crystal	system	theory	remark	quadrupole coupling C_Q of ¹⁷O [MHz]	field-gradient asymmetry η
amorphous InGaZnO4 (cooled at 270 K/ps)	O atom (bonded to 2 In, 1 Ga and 1 Zn; 2.63 Å from the defect) at an O vacancy holding two H (charge +2; as one H on metal and a hydroxyl; the missing O was bonded to 2 In, 1 Ga and 1 Zn; nearest metals Ga at 1.7 Å, Zn at 2.2 Å, In at 2.3 Å, In at 2.3 Å and In at 3.7 Å)	r²SCAN	such values missed their lab check; a learned potential made the glass	0.79	0.43